Simulation summary

AlN(0001), with NH2 on three in four of the top Al atoms and NH3 on the rest, recoil ejection of NH2 from the surface, kick along the outward normal to the group NH2 as a whole, which has 1 N-Al bond to the surface and whose N lies 0.57 Å below the highest atom, 1.00 nm² cell at 0 K by r²SCAN molecular dynamics (remark: not checked against measurements; the threshold for a recoil of one of its atoms alone could be quite different) => threshold recoil energy Eth 5.31 eV, recoil threshold in units of the frozen-atom removal energy 1.17
initially bare monoclinic HfO2(-111), then modified (added HBr: 0.8 per nm²), recoil ejection of H from the surface, kick along the outward normal to the H atom, which has 1 H-O bond to the surface and lies 0.39 Å below the highest atom, 1.31 nm² cell at 0 K by r²SCAN molecular dynamics (remark: not checked against measurements) => threshold recoil energy Eth 5.56 eV, recoil threshold in units of the frozen-atom removal energy 1.07
Si0.5Ge0.5(100)-(2×1), with one H on each dimer atom, then modified (H replaced by F: 0.8 per nm²), recoil ejection of SiF from the surface, kick along the outward normal to the group SiF as a whole, which has 2 Si-Si and 1 Si-Ge bonds to the surface and whose Si lies 1.57 Å below the highest atom, 1.22 nm² cell at 0 K by r²SCAN molecular dynamics (remark: not checked against measurements; a weaker kick sends it skimming sideways, and might free it in the end; the threshold for a recoil of one of its atoms alone could be quite different) => threshold recoil energy Eth 8.30 eV, recoil threshold in units of the frozen-atom removal energy 1.32
initially clean Cu(111) with 9.1 Cl atoms added per nm², recoil ejection of Cu from the surface, Cu kicked along the outward surface normal, bonded to the surface by 9 Cu-Cu and 3 Cu-Cl bonds, 1.60 Å beneath the topmost atom, 0.66 nm² supercell, T = 0 K by r²SCAN molecular dynamics (remark: this method missed its lab check on differences between elements' cohesive energies; it probably has to squeeze past another atom) => threshold recoil energy Eth 7.10 eV, recoil threshold in units of the frozen-atom removal energy 1.55